Computed values

[LDA on rescaled PBEsol geometries] (61̄5̄0) Ru surface [No. 194], unreconstructed, terrace ending in a close pair of planes, vicinal to (10-10), second lowest-energy edge termination in PBEsol, whose least coordinated atom is Ru with 5 neighbours (remark: not checked against measurements): WF = 4.89 eV; vs observed: Ru (hcp, P63/mmc): work function = 4.71 eV (298 K)
[RPBE] Cu(100) with Zn in a quarter of its top layer (remark: the added element's arrangement is assumed): WF = 4.21 eV